Calculated properties

At the DFT-HSE06 level, Ta<sub>3</sub>Zr<sub>2</sub>CN<sub>4</sub> in P3m1 shows a density of states within about 0.2 eV of the Fermi level of 0.416 states/eV per atom. According to DFT-PBEsol, Ag<sub>3</sub>SnF<sub>7</sub> in Cm (at 2 GPa) has a lowest optical phonon at the zone centre (negative if imaginary) of 38.92 cm⁻¹. According to DFT-PBEsol, Ba<sub>3</sub>Al<sub>2</sub> in P-3m1 has a volume of 39.5 Å³/atom. At the r2SCAN+D3(BJ) level, Zr<sub>2</sub>PSeS in P2/m shows a volume of 21.6 Å³/atom. At the DFT-r2SCAN level, CsNaLiSb in R3m shows a mean electron mass of 0.19 m_e. At the DFT-HSE06 level, BaAl<sub>2</sub>SiSe<sub>6</sub> in P1 (+1.2% biaxial strain in the (010) plane) shows a calculated band gap of 3.41 eV. According to DFT-PBEsol, YAgSe<sub>2</sub> in P3m1 has a volume of 25.2 Å³/atom. At the DFT-r2SCAN level, MnIrCoGe in F-43m (at 3 GPa) shows a lattice constant a of 5.897 Å, a density of 12.27 g/cm³, a mean distance to the nearest neighbour of 2.554 Å, a shortest distance from Co to its first shell of neighbours of 2.554 Å, a longest distance from Co to its first shell of neighbours of 2.554 Å and a change in volume of -1.347 %. According to SOGGA11, Rb<sub>2</sub>InBr<sub>5</sub> in P4/mmm has a mean electronic relative permittivity of 2.438 and a long-wavelength refractive index (mean over directions) of 1.562. According to TPSS, Hf<sub>3</sub>SnO<sub>8</sub> in P2 (remark: doubtful: it includes the strain energy of another functional's geometry) has an energy of formation of -3.13 eV/atom. According to DFT-PBEsol, CaGe in Cmcm has a transverse speed of sound in a polycrystal of 3.070 km/s and an elastic Debye temperature of 349.9 K. Measurements on SiC (P63mc) find a band gap of 3.2 eV (2H). According to SOGGA11-X, wurtzite SiC has a calculated band gap of 5.06 eV. At the r2SCAN+rVV10 level, MnCoNi<sub>2</sub>Te<sub>8</sub> in C2/m (remark: not the ground state) shows a density of 7.326 g/cm³, a mean distance to the nearest neighbour of 2.565 Å, a lattice constant a of 11.02 Å, a lattice constant b of 7.732 Å, a lattice constant c of 8.631 Å and a β of the conventional cell of 129.5 °. According to SG4, Zn2Sn2As3Sb in C2 has a bulk modulus of 58 GPa. At the LDA (VWN) level, Nb4TeSe in Imma shows a density of states within about 0.4 eV of the Fermi level of 0.628 states/eV per atom. According to DFT-PBEsol, C54 RuAl<sub>2</sub> (-0.5% biaxial strain in the (100) plane) has a volume of 13.6 Å³/atom.